Simulation summary

## gas-phase reaction BBr3 + H2S → BBr2(SH) + HBr
transition-state theory on PBE0-D3(BJ) results
remark: not checked against measurements; the barrier from the reactants' complex may be much higher
log10 k$_{eff}$ (s⁻¹) per molecule at 100 Pa co-reactant pressure and 200 °C: -2.8
log10 k$_{eff}$ (s⁻¹) per molecule at 100 Pa co-reactant pressure and 300 °C: -1.8
log10 k$_{eff}$ (s⁻¹) per molecule at 100 Pa co-reactant pressure and 400 °C: -1.1

## gas-phase reaction TiCp2Me2 + H2O → TiCp2Me(OH) + CH4
transition-state theory on ωB97M-V//PBE0-D3(BJ) results
remark: not checked against measurements; the barrier from the reactants' complex may be much higher
log10 k$_{eff}$ (s⁻¹) per molecule at 100 Pa co-reactant pressure and 200 °C: -8.5
log10 k$_{eff}$ (s⁻¹) per molecule at 100 Pa co-reactant pressure and 300 °C: -6.7
log10 k$_{eff}$ (s⁻¹) per molecule at 100 Pa co-reactant pressure and 400 °C: -5.5

## the gas-phase reaction TaI5 + NH3 → TaI4(NH2) + HI
transition-state theory on CCSD(T)//ωB97M-V results
remark: not checked against measurements; the barrier from the reactants' complex may be much higher
log10 k$_{eff}$ (s⁻¹) per molecule at 100 Pa co-reactant pressure and 200 °C: -1.4
log10 k$_{eff}$ (s⁻¹) per molecule at 100 Pa co-reactant pressure and 300 °C: -0.7
log10 k$_{eff}$ (s⁻¹) per molecule at 100 Pa co-reactant pressure and 400 °C: -0.2

## gas-phase reaction BMe3 + NH3 → BMe2(NH2) + CH4
transition-state theory on r2SCAN-D4//PBE0-D3(BJ) results
remark: not checked against measurements; the barrier from the reactants' complex may be much higher
log10 k$_{eff}$ (s⁻¹) per molecule at 100 Pa co-reactant pressure and 200 °C: -7.6
log10 k$_{eff}$ (s⁻¹) per molecule at 100 Pa co-reactant pressure and 300 °C: -5.9
log10 k$_{eff}$ (s⁻¹) per molecule at 100 Pa co-reactant pressure and 400 °C: -4.6

## gas-phase reaction Nb(OtBu)5 + H2O → Nb(OH)(OtBu)4 + tBuOH
transition-state theory on PBE0-D3(BJ) results
remark: not checked against measurements; the saddle lies below the separated products; the reactants first form a complex; the barrier from the reactants' complex may be much higher
log10 k$_{eff}$ (s⁻¹) per molecule at 100 Pa co-reactant pressure and 200 °C: 3.1
log10 k$_{eff}$ (s⁻¹) per molecule at 100 Pa co-reactant pressure and 300 °C: 2.8
log10 k$_{eff}$ (s⁻¹) per molecule at 100 Pa co-reactant pressure and 400 °C: 2.7

## gas-phase reaction Ta(NEtMe)5 + H2S → Ta(NEtMe)4(SH) + HNEtMe
transition-state theory on ωB97M(2)//PBE0-D3(BJ) results
remark: not checked against measurements; the barrier from the reactants' complex may be much higher
log10 k$_{eff}$ (s⁻¹) per molecule at 100 Pa co-reactant pressure and 200 °C: -1.5
log10 k$_{eff}$ (s⁻¹) per molecule at 100 Pa co-reactant pressure and 300 °C: -0.9
log10 k$_{eff}$ (s⁻¹) per molecule at 100 Pa co-reactant pressure and 400 °C: -0.5

## gas-phase reaction Zn(iPr)2 + NH3 → Zn(iPr)(NH2) + C3H8
transition-state theory on r2SCAN-D4//PBE0-D3(BJ) results
remark: not checked against measurements; the barrier from the reactants' complex may be much higher
log10 k$_{eff}$ (s⁻¹) per molecule at 100 Pa co-reactant pressure and 200 °C: -8.3
log10 k$_{eff}$ (s⁻¹) per molecule at 100 Pa co-reactant pressure and 300 °C: -6.4
log10 k$_{eff}$ (s⁻¹) per molecule at 100 Pa co-reactant pressure and 400 °C: -5.0

## gas-phase reaction WO2Br2 + H2 → WO2HBr + HBr
transition-state theory on ωB97M-V//PBE0-D3(BJ) results
remark: not checked against measurements
log10 k$_{eff}$ (s⁻¹) per molecule at 100 Pa co-reactant pressure and 200 °C: -12.1
log10 k$_{eff}$ (s⁻¹) per molecule at 100 Pa co-reactant pressure and 300 °C: -9.2
log10 k$_{eff}$ (s⁻¹) per molecule at 100 Pa co-reactant pressure and 400 °C: -7.2

## gas-phase reaction Ca(dmap)2 + H2O → Ca(OH)(dmap) + Hdmap, dmap: 1-dimethylamino-2-propoxo
transition-state theory on CCSD(T)//PBE0-D3(BJ) results
remark: not checked against measurements; the saddle lies below the separated products; the reactants first form a complex; the barrier from the reactants' complex may be much higher
log10 k$_{eff}$ (s⁻¹) per molecule at 100 Pa co-reactant pressure and 200 °C: 2.6
log10 k$_{eff}$ (s⁻¹) per molecule at 100 Pa co-reactant pressure and 300 °C: 3.8
log10 k$_{eff}$ (s⁻¹) per molecule at 100 Pa co-reactant pressure and 400 °C: 4.6

## gas-phase reaction Ti(OMe)4 + HF → TiF(OMe)3 + MeOH
transition-state theory on ωB97M-V//PBE0-D3(BJ) results
remark: not checked against measurements; the reactants first form a complex; the barrier from the reactants' complex may be much higher
log10 k$_{eff}$ (s⁻¹) per molecule at 100 Pa co-reactant pressure and 200 °C: 5.1
log10 k$_{eff}$ (s⁻¹) per molecule at 100 Pa co-reactant pressure and 300 °C: 4.7
log10 k$_{eff}$ (s⁻¹) per molecule at 100 Pa co-reactant pressure and 400 °C: 4.4

## gas-phase reaction MoF6 + H2O → MoF5(OH) + HF
transition-state theory on ωB97M-V//PBE0-D3(BJ) results
remark: not checked against measurements; the barrier from the reactants' complex may be much higher
log10 k$_{eff}$ (s⁻¹) per molecule at 100 Pa co-reactant pressure and 200 °C: -4.4
log10 k$_{eff}$ (s⁻¹) per molecule at 100 Pa co-reactant pressure and 300 °C: -3.1
log10 k$_{eff}$ (s⁻¹) per molecule at 100 Pa co-reactant pressure and 400 °C: -2.2

## gas-phase reaction Bi(OEt)3 + H2O → Bi(OH)(OEt)2 + EtOH
transition-state theory on ωB97M-V//PBE0-D3(BJ) results
remark: not checked against measurements; the barrier from the reactants' complex may be much higher
log10 k$_{eff}$ (s⁻¹) per molecule at 100 Pa co-reactant pressure and 200 °C: -0.3
log10 k$_{eff}$ (s⁻¹) per molecule at 100 Pa co-reactant pressure and 300 °C: 0.0
log10 k$_{eff}$ (s⁻¹) per molecule at 100 Pa co-reactant pressure and 400 °C: 0.3

## gas-phase reaction CoCp2 + H2O → CoCp(OH) + CpH
transition-state theory on ωB97M(2)//PBE0-D3(BJ) results
remark: not checked against measurements; the saddle lies below the separated products; far from the other functionals; a ground state's spin is unsure; the products need a change of spin; the barrier from the reactants' complex may be much higher
log10 k$_{eff}$ (s⁻¹) per molecule at 100 Pa co-reactant pressure and 200 °C: -15.5
log10 k$_{eff}$ (s⁻¹) per molecule at 100 Pa co-reactant pressure and 300 °C: -12.3
log10 k$_{eff}$ (s⁻¹) per molecule at 100 Pa co-reactant pressure and 400 °C: -10.0

## gas-phase reaction AlI3 + H2S → AlI2(SH) + HI
transition-state theory on r2SCAN-D4//PBE0-D3(BJ) results
remark: not checked against measurements; the saddle lies below the separated products; the barrier from the reactants' complex may be much higher
log10 k$_{eff}$ (s⁻¹) per molecule at 100 Pa co-reactant pressure and 200 °C: 1.9
log10 k$_{eff}$ (s⁻¹) per molecule at 100 Pa co-reactant pressure and 300 °C: 2.1
log10 k$_{eff}$ (s⁻¹) per molecule at 100 Pa co-reactant pressure and 400 °C: 2.3

## gas-phase reaction WO2Cl2 + NH3 → WO2Cl(NH2) + HCl
transition-state theory on ωB97M(2)//PBE0-D3(BJ) results
remark: not checked against measurements; the barrier from the reactants' complex may be much higher
log10 k$_{eff}$ (s⁻¹) per molecule at 100 Pa co-reactant pressure and 200 °C: -4.4
log10 k$_{eff}$ (s⁻¹) per molecule at 100 Pa co-reactant pressure and 300 °C: -3.1
log10 k$_{eff}$ (s⁻¹) per molecule at 100 Pa co-reactant pressure and 400 °C: -2.2

## the gas-phase reaction Zn(OMe)2 + NH3 → Zn(NH2)(OMe) + MeOH
transition-state theory on r2SCAN-D4//PBE0-D3(BJ) results
remark: not checked against measurements; the saddle lies below the separated products; the reactants first form a complex; the barrier from the reactants' complex may be much higher
log10 k$_{eff}$ (s⁻¹) per molecule at 100 Pa co-reactant pressure and 200 °C: 4.3
log10 k$_{eff}$ (s⁻¹) per molecule at 100 Pa co-reactant pressure and 300 °C: 4.0
log10 k$_{eff}$ (s⁻¹) per molecule at 100 Pa co-reactant pressure and 400 °C: 3.8